When iridium diffusion along the Σ5 (310)[001] symmetric tilt grain boundary in fcc rhodium is calculated with DFT (PBEsol) (remark: the same calculation in r2SCAN missed its lab check; may depend on the cell's width), the migration barrier of the Ir interstitial or interstitialcy (along [1-30]) is 0.48 eV.
We ran HSE06 hybrid DFT on Pb on Al's site in alpha-Al2O3 (R-3c) (net spin 0 μB at charge +1 and 1 μB at charge 0) (remark: such values missed their lab check) and found that its relaxation energy (charge +1, from the geometry of charge 0) is 1.46 eV, its Huang Rhys factor (charge +1, from the geometry of charge 0) is 35, its effective phonon energy (charge +1, along the +1/0 configuration coordinate) is 34 meV, its relaxation energy (charge 0, from the geometry of charge +1) is 1.58 eV, its Huang Rhys factor (charge 0, from the geometry of charge +1) is 39 and its effective phonon energy (charge 0, along the +1/0 configuration coordinate) is 34 meV.
We ran r2SCAN meta-GGA on a Ga atom (bonded to 4 O; to 5 O without the defect; 2.43 Å from the defect) at an O vacancy (charge +2; the missing O was bonded to 2 Ga and 2 Zn; nearest metals Ga at 2.1 Å, Zn at 2.2 Å, Zn at 2.3 Å, Ga at 2.4 Å and In at 3.4 Å) in amorphous InGaZnO₄ generated with a cooling rate of 3 K/ps (remark: such values missed their lab check; a learned potential made the glass; the sign means little, as η is near 1) and found that its quadrupole coupling C_Q of ⁷¹Ga is -13.2 MHz and its field-gradient asymmetry η is 0.90.
We ran r²SCAN+rVV10//rev-vdW-DF2 on loss of one H atom from adsorbed CH₃NHCH₂CH₂N(CH₃)CH₃ to the surface, forming CH₃N(CH₃)CH₂CH₂NCH₃* and H*, on Al-terminated NiAl(100) (remark: not checked against measurements) and found that its reaction energy (each species adsorbed separately) is -0.79 eV.
When a fluorine-for-oxygen substitution next to a hafnium-for-yttrium substitution in cubic yttrium(III) oxide (Ia3̄) (charge -1, spin 1/2, on the Y site with 6 O at a mean 2.28 Å, about C1 symmetry, nucleus: Y with 5 O at 2.22 to 2.36 Å and 1 F at 2.32 Å, with the most spin) is calculated with HSE06 hybrid DFT, the net spin on the atom (in its Voronoi cell) is 0.204 electrons, the net s spin on the atom (in its PAW sphere) is 0.013 electrons, the net p spin on the atom (in its PAW sphere) is 0.026 electrons, the net d spin on the atom (in its PAW sphere) is 0.105 electrons and the net f spin on the atom (in its PAW sphere) is 0.003 electrons.
We ran PW6B95-D3(BJ)//ωB97X-D3(BJ) on the product complex of the gas-phase reaction Hf(CH3O)(MeCp)2(CH3) + HOSiH2OSiH2OH → Hf(OSiH2OSiH2OH)(MeCp)2(CH3) + CH3OH (singlet; path: proton relay through the neighboring OH; second reactant: a molecular model of a pair of neighbouring silanols; surface modeled: silica) (remark: not checked against measurements) and found that its enthalpy at 298 K relative to the separated reactants is -71.0 kJ/mol.
We ran HSE06 on r²SCAN geometries on the recoil ejection of GaH from the surface of GaN(0001), with H on three in four of the top Ga atoms (kick along the outward normal to the group GaH as a whole, which has 3 Ga-N bonds to the surface and whose Ga lies 1.55 Å below the highest atom, 1.05 nm² cell at 0 K) (remark: not checked against measurements) and found that its frozen-atom removal energy (to take neutral GaH far away with every atom frozen) is 7.81 eV.
When the etch step (*N)Si(OH)3 + H2O(g) + H2O(g) → *NH + H2O(g) + Si(OH)4(g) (H2O breaking the last Si-N back bond, with a second H2O as the proton's relay; once the site has reacted with 2 H2O) on (0001) surface of β-Si₃N₄ terminated by NH₂ (6.0 nm⁻²) and NH (6.0 nm⁻²) (computational cell spanning 1.50 nm² in the surface plane) is calculated with r²SCAN+rVV10, the length of the new N-H bond in the product is 1.01 Å.
We ran r²SCAN+rVV10 on the reaction O-Hf(NMe2)3* + O → O-HfO(NMe2)2* + NMe2 (ligand's substitution by a radical; following O-H* + Hf(NMe2)4 → O-Hf(NMe2)3* + HNMe2; the grafted Hf is bonded to two O of the surface) on hydroxylated monoclinic HfO2(-111), with 2.3 terminal OH and 2.3 bridging OH per nm² (1.31 nm² cell) and found that its length of the new Hf-O bond in the product is 2.01 Å.
We ran r²SCAN on r²SCAN+rVV10 geometries on the reaction Mg-O + HCl → Mg-Cl + H-O of one molecule with one Mg-O bond in MgSiO₃ in the amorphous state (at one typical 2.35 Å bond of the attacked MgO6 unit, leaving-group O attached to 1 Si and 3 Mg, its other bonds at 79°, 113° and 126° to this one) (remark: the same calculation in r2SCAN+rVV10 missed its lab check on reaction energies; a learned potential made the glass; other bonds change too; the search is unsure in glasses with a metal; the molecule splits at another bond first) and found that its reaction energy (from the free gas and the empty glass, negative if favourable) is 1.13 eV.
We ran HSE06 on r²SCAN geometries on an O atom (bonded to 4 In; 2.76 Å from the defect) (the lower in coupling of 2 such) at an O vacancy holding one H (charge +1; as H on metal; the missing O was bonded to 4 In; nearest metals In at 2.0 Å, In at 2.2 Å, In at 2.4 Å, In at 2.6 Å and In at 3.3 Å) in amorphous In-Ga oxide (In:Ga = 3:1) (remark: such values missed their lab check; a learned potential made the glass) and found that its quadrupole coupling C_Q of ¹⁷O is -3.23 MHz.
When an O atom (bonded to 2 Ga and 1 Zn; 3.33 Å from the defect) at interstitial H (charge -1; as H on metal; nearest metals In at 1.7 Å, Ga at 1.8 Å, Ga at 2.5 Å, Zn at 3.1 Å and Ga at 3.4 Å) in amorphous mixed oxide of indium, gallium and zinc in the atomic proportions 1:2:1 is calculated with LAK on r²SCAN geometries (remark: such values missed their lab check; a learned potential made the glass; usually not the lowest form at this charge; includes a lasting rearrangement of the glass), the quadrupole coupling C_Q of ¹⁷O is 5.32 MHz.